Within HSE06 ΔSCF on r²SCAN geometries, a Ga atom (neighbours O at 1.81, 1.85 and 1.89 Å; H at 1.60 Å; nearest metal Ga at 3.18 Å; 1.6 Å from the defect) at an O vacancy holding two H (charge +2; as one H on metal and a hydroxyl; the missing O was bonded to 1 In, 1 Ga and 1 Zn; nearest metals Ga at 1.8 Å, In at 2.4 Å, Zn at 2.5 Å, Zn at 3.0 Å and Ga at 3.6 Å) in InGaZnO4 in the amorphous phase (remark: not checked against measurements; a learned potential made the glass; without the cell's charged background, about 0.2 eV higher per unit of positive charge) is found to have a gallium 2p core-level binding energy minus its mean value in the film without defects of 0.41 eV. Within r²SCAN ΔSCF, the (In_Ga + Ga_i) complex in monoclinic Ga2O3 (charge +1, on the Ga site with 6 O at 1.94 to 2.07 Å, atom: Ga with 4 O at 1.86 to 2.13 Å and 1 Ga at 2.26 Å, part of the defect) (remark: such values missed their lab check, which had only other elements) is found to have a ΔE_B(Ga 2p) relative to the perfect-crystal Ga site average of -0.30 eV, an initial-state Ga 2p binding-energy shift with respect to the Ga site average in the pristine crystal of 0.34 eV and a screening contribution to the Ga 2p binding-energy shift vs. the gallium site average in the pristine crystal of -0.64 eV. A Ga atom (neighbours O at 1.87, 1.88 and 1.92 Å; H at 1.59 Å; nearest metal Zn at 2.85 Å; 1.59 Å from the defect) at an O vacancy holding two H (charge +2; as one H on metal and a hydroxyl; the missing O was bonded to 1 Ga and 3 Zn; nearest metals Ga at 1.7 Å, Zn at 2.1 Å, Zn at 2.2 Å, Zn at 2.7 Å and Ga at 3.0 Å) in amorphous In-Ga-Zn-O (In:Ga:Zn = 1:3:2) was studied in r²SCAN ΔSCF (remark: not checked against measurements; a learned potential made the glass; includes a lasting rearrangement of the glass; without the cell's charged background, about 0.2 eV higher per unit of positive charge), where its gallium 2p core-level binding energy minus its mean value in the film without defects equals 0.49 eV.